Simulation summary

We ran HSE06 on tetragonal Mo3C2 (space group P4/mbm, #127) (fixed Mo3B2 cell) and found that its mean density of states in a window of roughly ±0.2 eV centred on EF is 0.546 states/eV per atom.